{"compound": "Li4Cd2Sn2SeS7", "space_group": "P1", "system": "(100) facet", "method": "HSE06, as a correction to r²SCAN+rVV10", "remark": "about 0.4 eV less on a face of like energy", "HSE06 ionization potential of the most stable surface [eV]": 6.97, "EA (HSE06) [eV]": 4.16}
{"compound": "Na8CaZnW2N8", "space_group": "C2", "system": "(11-1) surface", "method": "r2SCAN", "remark": "may be polar", "specific surface energy [J/m^2]": 0.66}
{"compound": "YPaO4", "space_group": "I41/amd", "method": "r2SCAN", "average volume per atom [Å^3/atom]": 12.9}
{"compound": "Au6AlSe2", "space_group": "P21/m", "method": "r2SCAN", "mass per unit volume [g/cc]": 12.07, "ΔE vs. competing phases [meV per atom]": 137, "cohesive energy (E_coh) [eV/atom]": 3.41, "N(E_F) [per eV per atom]": 0.27}
{"compound": "Zr7WB16", "space_group": "P6/mmm", "method": "LDA", "mass per unit volume [g/cc]": 7.13, "ΔE vs. competing phases [meV per atom]": 21, "N(E_F) [per eV per atom]": 0.19}
{"compound": "BaMgCdTe3", "space_group": "Cmcm", "method": "r2SCAN", "B_0 [GPa]": 30}
{"compound": "Sr2BiTaO6", "space_group": "P21/c", "method": "r²SCAN+rVV10", "magnetization M [Bohr magnetons per atom]": 0.00}
{"compound": "ReRhIr2", "space_group": "Cmcm", "method": "r2SCAN", "magnetization M [Bohr magnetons per atom]": 0.00}
{"compound": "Tl2Sr11Zn23O36", "space_group": "P1", "method": "HSE06", "formation energy per atom [eV/atom]": -1.79}
{"compound": "Li3La8CuNb4O24", "space_group": "P-1", "method": "HSE06", "calculated band gap including spin-orbit coupling [eV]": 2.30}
{"compound": "Mg4MnO5", "space_group": "I4/m", "method": "HSE06", "calculated direct band gap [eV]": 4.35}
{"compound": "CaCl2", "space_group": "Pa-3", "system": "(111) facet", "method": "r2SCAN", "IP [eV]": 7.93}
{"compound": "Fe2TaAl", "space_group": "P4/mmm", "method": "HSE06", "calculated direct band gap [eV]": 1.42, "calculated band gap including spin-orbit coupling [eV]": 1.04}
{"compound": "CeThO4", "space_group": "P-3m1", "method": "r²SCAN+rVV10", "mass per unit volume [g/cc]": 8.70, "cohesive energy (E_coh) [eV/atom]": 7.64}
{"compound": "MgCdS2", "space_group": "Pna21", "system": "(010) facet", "method": "r2SCAN", "specific surface energy [J/m^2]": 0.54}
{"compound": "Y2ScPt7P3", "space_group": "I-4m2", "method": "r2SCAN", "formation energy per atom [eV/atom]": -1.23}